Computed values

Q: What does HSE06 give for rhombohedral Ga15Si2N15 (No. 160)?
A: The theoretical band gap with spin-orbit coupling is 1.56 eV.

Q: What does HSE06 give for tetragonal In2Zn4CuLiTe8 (No. 111)?
A: The theoretical band gap with spin-orbit coupling is 1.54 eV.

Q: What does r2SCAN give for monoclinic InZn4K7Se8 (No. 6)?
A: The theoretical band gap with spin-orbit coupling is 2.00 eV.

Q: What does HSEsol give for PbIn15Se8S16 (Pm)?
A: The theoretical band gap with spin-orbit coupling is 1.22 eV, the density is 4.19 g/cm³ and the energy above competing phases is 74 meV/atom.

Q: What does r2SCANh give for triclinic Al11Y6GeN18 (No. 1)?
A: The theoretical band gap with spin-orbit coupling is 1.48 eV, the density is 4.28 g/cm³ and the energy above competing phases is 142 meV/atom.

Q: What does B3LYP give for triclinic RhAl16Cu15Te16S16 (No. 1)?
A: The theoretical band gap with spin-orbit coupling is 2.16 eV, the density is 4.36 g/cm³ and the energy above competing phases is 70 meV/atom.

As measured, Bi2O3 (P21/c) has a band gap of 2.8 eV (approximate).
Q: What does HSE06 give for triclinic bismuth(III) oxide (Bi2O3) (No. 1)?
A: The theoretical band gap with spin-orbit coupling is 2.85 eV.

Q: What does HSEsol give for TlMg3Hg4Cd8S16 (P-42m)?
A: The theoretical band gap with spin-orbit coupling is 0.74 eV, the density is 5.25 g/cm³ and the energy above competing phases is 35 meV/atom.

Q: What does HSEsol give for tetragonal SnCd8Hg4Mg3S16 (No. 115)?
A: The theoretical band gap with spin-orbit coupling is 0.61 eV, the density is 5.05 g/cm³ and the energy above competing phases is 52 meV/atom.

Q: What does HSE06 give for cubic ZrTh7N8H8 (No. 216)?
A: The theoretical band gap with spin-orbit coupling is 2.65 eV.

Q: What does HSE06 give for monoclinic W3Mg3La4O18 (No. 5)?
A: The theoretical band gap with spin-orbit coupling is 4.31 eV, the density is 6.68 g/cm³ and the energy above competing phases is 8 meV/atom.

Q: What does HSE06 give for trigonal ordered Li2Hf0.75Ti0.25N2 (No. 156)?
A: The theoretical band gap with spin-orbit coupling is 2.37 eV.